Calculated properties

Formula, Case, Functional, Remark, Result
reaction Ir(CH2CHCHCH2)(Cp)* → Ir(CH2CHCHCH2)* + (Cp)* on Ir(111) precovered with 7.4 O per nm², slab area 1.61 × 10⁻¹⁴ cm² per cell, RPBE//rev-vdW-DF2, "DFT didn't follow the whole path; the reactant is unbound in this method, so this means little", activation barrier from the adsorbed reactant 1.53 eV
dissociation of adsorbed H2 into 2 H adatoms on Ru(0001) with PF3 preadsorbed at 2.9 nm⁻², slab area 1.02 × 10⁻¹⁴ cm² per cell, RPBE//rev-vdW-DF2, -, "activation barrier from the adsorbed reactant 0.05 eV; reverse activation barrier from the separately adsorbed products 0.67 eV; energy of the transition state relative to the gas-phase reactant -0.23 eV; energy of the transition state less that on the clean surface, both relative to the gas 0.02 eV"